Crystal & Space group & Case & Theory & Remark & Longitudinal acoustic velocity (polycrystalline average) [km/s] & v$_t$ (polycrystal) [km/s] & Elastic Debye temperature θ$_D$ [K] \\
\hline
Ba2HfFeO6 & Fm-3m & - & CHGNet 0.3.0 (machine-learned potential) & - & 5.130 & 2.705 & 372.8 \\
VGe & P2$_1$3 & - & PET-OMat-S (machine-learned potential) & - & 5.734 & 2.971 & 405.4 \\
AlGa$_3$N$_3$P & Ima2 & - & MACE-MPA-0+D3(BJ) (machine-learned potential) & - & 6.304 & 3.443 & 484.5 \\
SnPb$_7$Se$_8$ & Fm$\bar{3}$m & at the lattice parameters of Pb$_7$SnS$_8$ & MACE-MPA-0 (machine-learned potential) & - & 3.496 & 1.649 & 184.2 \\
WCo4Cu & F-43m & - & EAM (force field) & - & 5.032 & 2.567 & 370.6 \\
CrRu3 & Pm-3m & - & PET-OMat-S (machine-learned potential) & - & 6.273 & 3.448 & 482.1 \\
ScSb & P6$_3$/mmc & starting prototype: NiAs & vdW-DF2 & - & 4.620 & 2.719 & 294.7 \\
VMoMnGe & F-43m & - & MACE-MPA-0 (machine-learned potential) & not the ground state & 5.041 & 2.293 & 322.9 \\
HfZr3Co4Fe4In4 & P-43m & - & PBEsol & - & 5.519 & 3.047 & 413.2 \\
ScNi & Pm-3m & - & PET-OMAD-S (machine-learned potential) & - & 5.528 & 2.872 & 386.3 \\
Hf3Sn & Pm-3n & - & PET-MAD-S 1.6 (machine-learned potential) & - & 3.535 & 1.807 & 216.4 \\
CuFeBi & P4/nmm & - & PBEsol & - & 3.629 & 1.909 & 248.2 \\
PdZrBa$_2$O$_6$ & Fm$\bar{3}$m & - & MACE-MPA-0 (machine-learned potential) & - & 5.851 & 3.215 & 438.9 \\
TlRhNbLi & F$\bar{4}$3m & - & PET-OMat-S+D3(BJ) (machine-learned potential) & - & 4.593 & 2.369 & 314.7 \\
AlGaB$_2$As$_4$ & Imm2 & - & PET-OMat-S (machine-learned potential) & - & 5.776 & 3.374 & 419.1 \\
Ba2IrO6 & Fm-3m & - & MACE-MPA-0 (machine-learned potential) & - & 3.415 & 1.599 & 211.7 \\